First-principles data

orthorhombic barium germanate, Cu at an interstitial site by DFT-r2SCAN → effective volume of one added copper atom 19.5 Å^3, change in total magnetic moment of the cell on adding one Cu atom 0.00 Bohr magnetons
rock-salt magnesium sulphide (Fm-3m, cubic), Cu at an interstitial site by DFT-r2SCAN → effective volume of one added copper atom 19.0 Å^3, change in total magnetic moment of the cell on adding one Cu atom 0.00 Bohr magnetons
LiScHf3Te4Se4 (P3m1, trigonal), Cu at an interstitial site by r2SCAN+rVV10 (remark: in a cell of 13 atoms) → effective volume of one added copper atom 7.5 Å^3
Rb3LiHf11Te24 (P-1, triclinic), Cu at an interstitial site by r2SCAN+rVV10 → effective volume of one added copper atom -0.1 Å^3, change in total magnetic moment of the cell on adding one Cu atom 0.00 Bohr magnetons
Li3In17N18 (Pm), interstitial Cu by DFT-r2SCAN → effective volume of one added copper atom 14.1 Å^3
Mg2Ti3Se8 (P213, cubic), Cu at an interstitial site by r2SCAN+rVV10 → effective volume of one added copper atom 1.3 Å^3, change in total magnetic moment of the cell on adding one Cu atom 0.78 Bohr magnetons
Li8PbHg4Sn3Te16 (Pm, monoclinic), Cu at an interstitial site by r2SCAN+rVV10 (remark: with one Li atom pushed out of its site) → effective volume of one added copper atom -0.4 Å^3
In4ZrS8 (R3m, rhombohedral), Cu at an interstitial site by r2SCAN+rVV10 → effective volume of one added copper atom 6.6 Å^3, change in total magnetic moment of the cell on adding one Cu atom 0.00 Bohr magnetons
CdSc2Te4 (Fd-3m), interstitial Cu by r2SCAN+rVV10 → effective volume of one added copper atom 5.0 Å^3, change in total magnetic moment of the cell on adding one Cu atom 0.00 Bohr magnetons
Gd4Cr4SiO20 (I41/amd, tetragonal), Cu at an interstitial site by DFT-r2SCAN → effective volume of one added copper atom -1.8 Å^3, change in total magnetic moment of the cell on adding one Cu atom 1 Bohr magnetons
LiInHf2S6 (I41/amd), interstitial Cu by r2SCAN+rVV10 → effective volume of one added copper atom -3.1 Å^3, change in total magnetic moment of the cell on adding one Cu atom 0.00 Bohr magnetons
Mg3HgS4 (P-43m, cubic), Cu at an interstitial site by DFT-r2SCAN → effective volume of one added copper atom 16.0 Å^3, change in total magnetic moment of the cell on adding one Cu atom 0.00 Bohr magnetons
Mg2Ti5N8 (C2/m, monoclinic), Cu at an interstitial site by DFT-r2SCAN → effective volume of one added copper atom 2.3 Å^3, change in total magnetic moment of the cell on adding one Cu atom 0.00 Bohr magnetons
HgCd7Te8 (F-43m), interstitial Cu by r2SCAN+rVV10 → effective volume of one added copper atom 14.1 Å^3, change in total magnetic moment of the cell on adding one Cu atom 0.00 Bohr magnetons
pyrochlore Pb2Gd2O7, Cu at an interstitial site by DFT-r2SCAN → effective volume of one added copper atom 14.4 Å^3, change in total magnetic moment of the cell on adding one Cu atom 0.01 Bohr magnetons
Pb2GeO6 (Pbcn, orthorhombic), Cu at an interstitial site by DFT-r2SCAN → effective volume of one added copper atom 22.5 Å^3, change in total magnetic moment of the cell on adding one Cu atom 0.87 Bohr magnetons
WMoO6 (P21/c, monoclinic), Cu at an interstitial site by DFT-r2SCAN → effective volume of one added copper atom -15.6 Å^3, change in total magnetic moment of the cell on adding one Cu atom 0.00 Bohr magnetons
Li3Zn4NbS8 (P-4, tetragonal), Cu at an interstitial site by DFT-r2SCAN (remark: with one Li atom pushed out of its site) → effective volume of one added copper atom -1.6 Å^3